{"formula": "PdGeSe4", "sg": "P2/m", "case": "+1% biaxial strain in the (100) plane", "xc": "rev-vdW-DF2", "density of states within about 0.2 eV of the Fermi level [states/eV per atom]": 0.305, "energy relative to the unstrained cell [meV/atom]": 1.896, "mean in-plane stress, positive in tension [GPa]": 1.341}
{"formula": "WRh3", "sg": "P6_3/mmc", "xc": "DFT (PBEsol)", "density of states within about 0.2 eV of the Fermi level [states/eV per atom]": 0.737, "shear modulus (Hill average) [GPa]": 158.7, "Young's modulus (Hill average) [GPa]": 408.8, "elastic constant C11 [GPa]": 536.8, "elastic constant C12 [GPa]": 194.8, "elastic constant C13 [GPa]": 211.1}
{"formula": "InAuAs2", "sg": "C2/m", "case": "+1.6% biaxial strain in the (001) plane", "xc": "WC", "density of states within about 0.2 eV of the Fermi level [states/eV per atom]": 0.253, "mean Fermi velocity [10⁵ m/s]": 8.700}
{"formula": "VPtSe2Te2", "case": "freestanding sheet, on the lattice of TaPtSe2Te2", "xc": "optB86b-vdW", "density of states within about 0.2 eV of the Fermi level [states/eV per atom]": 0.525, "spin polarisation near the Fermi level [%]": 47.87, "largest spin moment on one atom [μB]": 0.932}